{"formula": "the reaction CH3I* → CH3* + I* on Ru(0001)", "xc": "RPBE//rev-vdW-DF2", "remark": "not checked against measurements", "reaction energy (each species adsorbed separately) [eV]": -1.63}